## a free-standing (100) film of 3 cation layers cut from tetragonal (P42/nmc) HfO2, indexed on a 3.6 × 3.6 × 5.2 Å cell, bare
r²SCAN on r²SCAN+rVV10 geometries results
remark: not checked against measurements; the film left that phase as it relaxed, and what it became depends on the search
size of the vacuum-level shift from one face to the other: 0.51 eV